Calculated properties

ScMnRu₂C (space group P4/mmm) was studied in r2SCAN, where its g(E_F) equals 0.42 per eV per atom.

Within r2SCAN, Fe₄Pd₅Au (space group P4/mmm) is found to have a g(E_F) of 0.65 per eV per atom.

La₄Rh₆O₁₉ (space group I23) was studied in r2SCAN, where its g(E_F) equals 0.28 per eV per atom.

Within r2SCAN, Mg4IrPd3 (space group P4/mmm) is found to have a g(E_F) of 0.24 per eV per atom.

Within r2SCAN, KCoVS₃ (space group P2₁/m) is found to have a g(E_F) of 0.12 per eV per atom.

LaCo₄Sn₁₂ (space group Im3̄) was studied in r2SCAN, where its g(E_F) equals 0.49 per eV per atom.

Pd₁₂CuZn₃ (space group P4/mmm) was studied in r2SCAN, where its g(E_F) equals 1.00 per eV per atom.

Within r2SCAN, Y2Ir3Al (space group R-3m) is found to have a g(E_F) of 0.47 per eV per atom.

Y₂Pd₄ZnGa₃ (space group P4̄m2) was studied in r2SCAN, where its g(E_F) equals 0.50 per eV per atom.

Within r2SCAN+rVV10, ScGeTe₃ (space group P2₁/m) is found to have a g(E_F) of 0.48 per eV per atom.

CuTe (space group C2/m) was studied in r2SCAN, where its g(E_F) equals 0.52 per eV per atom.

Sc₃Mg₂Rh (space group Cmmm) was studied in r2SCAN, where its g(E_F) equals 0.61 per eV per atom.